Simulation summary

With detailed balance with unit sticking on RPBE//rev-vdW-DF2, we obtain for CH3I(ads) on Rh(111) (remark: the same calculation in rev-vdW-DF2 missed its lab check on binding energies) a log10 of the desorption rate constant in s⁻¹ at 200 °C of 12.2, a log10 of the desorption rate constant in s⁻¹ at 300 °C of 12.6 and a log10 of the desorption rate constant in s⁻¹ at 400 °C of 12.9.
With HISS, we obtain for interstitial O near the interface of amorphous HfO2 on amorphous InGaZnO4 (3.9 Å into the amorphous HfO2 from interface 1, bonded to 3 Hf + 1 O at charge +2, bonded to 3 Hf at charge -2, Fermi level at the VBM of amorphous InGaZnO4, against O2 molecules) (remark: one site in one model; not converged with the cell's size; not checked against measurements) an E_form(q = +2) of -3.70 eV, an E_form(q = 0) of 0.31 eV and an E_form(q = -1) of 3.49 eV.